PBE+D4 run on wurtzite ZnS (P63mc), (11-20) surface, 7.6 Å film finished: ionization energy = 6.18 eV [measured: ZnS (phase not stated): ionisation energy 7.5 eV]
rSCAN run on CuLiBr2 (P-4m2, #115), two-dimensional crystal, 2 layers finished: ionization energy = 5.70 eV